Simulation summary

With r2SCAN meta-GGA, we obtain for In4PAsSb2 [Aem2] (at 1.5 GPa) a maximum distance from As to its first-shell neighbors of 2.641 Å and a relative volume change of -2.679 %. With r2SCAN meta-GGA, we obtain for KLaAs [Imm2] (P = 6 GPa) a maximum distance from As to its first-shell neighbors of 3.298 Å and a relative volume change of -12.60 %. Calculations on C₈H₄As₂ [P2₁/c] (P = 4.5 GPa) with rVV10 yield a maximum distance from As to its first-shell neighbors of 1.738 Å and a relative volume change of -21.70 %. Calculations on MgSn2As2 [Cmc21] (-1% uniaxial strain along [100]) with DFT (PBEsol) yield a maximum distance from As to its first-shell neighbors of 3.085 Å and a mean transverse strain ε_trans of 0.470 %. Calculations on Ga₆PAs₅ [C2] (+1% axial strain in the [100] direction) with HSE06 hybrid DFT yield a maximum distance from As to its first-shell neighbors of 2.469 Å and a mean transverse strain ε_trans of -0.251 %. With HSE06 hybrid DFT, we obtain for In₃Al₂As₂Sb₃ [Cm] (-2% isotropic strain within the (001) plane) a maximum distance from As to its first-shell neighbors of 2.666 Å and a strain perpendicular to the (001) plane of 1.680 %. Calculations on ordered AlP₀.₅As₀.₅ [Pmn2₁] with DFT (PBEsol) yield a maximum distance from As to its first-shell neighbors of 2.468 Å. Calculations on Ag₃AsS₄ [Pmn2₁] with HSE06 hybrid DFT yield a maximum distance from As to its first-shell neighbors of 2.190 Å. Calculations on NaScAs₂O₇ [C2] (+1% isotropic strain within the (001) plane) with HSE06 hybrid DFT yield a maximum distance from As to its first-shell neighbors of 1.760 Å and a strain perpendicular to the (001) plane of -0.964 %. With HSE06 hybrid DFT, we obtain for InGa₄P₂As₃ [Imm2] (-1% axial strain in the [010] direction) a maximum distance from As to its first-shell neighbors of 2.600 Å and a mean transverse strain ε_trans of 0.166 %. Calculations on Hg2Ge2PAs3 [C2] (-0.5% biaxial strain in the (001) plane) with r2SCAN meta-GGA yield a maximum distance from As to its first-shell neighbors of 2.659 Å and a strain perpendicular to the (001) plane of 0.354 %. Calculations on Al₅As₃Se₃ [Pmm2] with HSE06 hybrid DFT yield a maximum distance from As to its first-shell neighbors of 2.467 Å. Calculations on Sc₂CoAs [Amm2] (-1.2% isotropic strain within the (010) plane) with r2SCAN meta-GGA yield a maximum distance from As to its first-shell neighbors of 2.800 Å and a strain perpendicular to the (010) plane of 1.351 %. With HSE06 hybrid DFT, we obtain for K₃NaAu₂As₂ [Pm] (P = 4 GPa) a maximum distance from As to its first-shell neighbors of 2.491 Å and a relative volume change of -11.93 %. Calculations on Al5N3PAs [Imm2] (-1% biaxial strain in the (010) plane) with r2SCAN meta-GGA yield a maximum distance from As to its first-shell neighbors of 2.339 Å. With r²SCAN+D3(BJ), we obtain for C₄H₆As₁₀ [P2₁/c] (P = 0.5 GPa) a maximum distance from As to its first-shell neighbors of 1.929 Å and a relative volume change of -4.292 %. Calculations on AlAsS₂ [P2/c] (P = 1.5 GPa) with r2SCAN meta-GGA yield a maximum distance from As to its first-shell neighbors of 2.511 Å and a relative volume change of -1.836 %. Calculations on Cu₃As₂O₈ [P-1] (-1.5% axial strain in the [100] direction) with HSE06 hybrid DFT (remark: not the ground state) yield a maximum distance from As to its first-shell neighbors of 1.715 Å and a mean transverse strain ε_trans of 0.523 %. Calculations on ordered In₀.₇₅Ga₀.₂₅As [Amm2] (+1.5% isotropic strain within the (001) plane) with DFT (PBEsol) yield a maximum distance from As to its first-shell neighbors of 2.704 Å and a strain perpendicular to the (001) plane of -1.435 %. Calculations on In₅GaAs₃Sb₃ [Pmm2] with r2SCAN meta-GGA yield a maximum distance from As to its first-shell neighbors of 2.674 Å. With DFT (PBEsol), we obtain for UAs₂ [Pnma] (+2.4% isotropic strain within the (100) plane) a maximum distance from As to its first-shell neighbors of 3.097 Å and a strain perpendicular to the (100) plane of -3.081 %. Calculations on Li4Sr4As3P [Pm] (at 1 GPa) with HSE06 hybrid DFT yield a maximum distance from As to its first-shell neighbors of 3.218 Å and a relative volume change of -2.311 %. Calculations on As₃N₅ [C2/c] (P = 5 GPa) with r2SCAN meta-GGA yield a maximum distance from As to its first-shell neighbors of 1.844 Å and a relative volume change of -5.010 %. Calculations on anorpiment (As₂S₃) (P = 1 GPa) with r²SCAN+D3(BJ) yield a maximum distance from As to its first-shell neighbors of 2.278 Å and a relative volume change of -4.994 %.